Calculated properties

hexagonal strontium tantalum oxide (SrTa4O11) (space group P6322, hexagonal), +2% strain along [1-100], no Poisson relaxation by r²SCAN -> electron band mass 1.94 m_0
orthorhombic Li-Ca-Hg-Sn compound LiCa5Hg5Sn (space group Imm2, orthorhombic), cell parameters taken from LiCa5Zn5Sn by r²SCAN -> DOS within ~0.4 eV of EF 0.438 states/eV per atom
trigonal sodium iridium fluoride (Na2IrF6) (space group P-31m, trigonal), -0.5% equibiaxial strain in (0001) by HSE06 -> length of lattice vector a 5.452 Å, unit-cell parameter c 4.715 Å, D_calc 4.819 g cm⁻³, average distance from each atom to its closest neighbor 2.020 Å, minimum distance from F to its nearest neighbors 1.938 Å, distance from F to its farthest first-shell neighbor 1.938 Å
tetragonal strontium cadmium tungsten oxide (SrCdW2O8) (space group I-4, tetragonal) by TPSS -> calculated min. direct gap 3.042 eV
FeSnPb (space group Ima2), no spin by r²SCAN -> V/N 19 Å³ per atom
trigonal sodium calcium lutetium fluoride (NaCaLuF6) (space group P3, trigonal) by GGA-PBEsol -> electron band mass 0.52 m_0
tetragonal Sc-Ni-Cd compound Sc3Ni2Cd (space group P4/mmm, tetragonal) by MS1 -> DOS within ~0.2 eV of EF 0.712 states/eV per atom
tetragonal strontium gold tin germanide (SrAuSn2Ge) (space group I4mm, tetragonal) by r²SCAN -> formation energy from the elements -0.4 eV per atom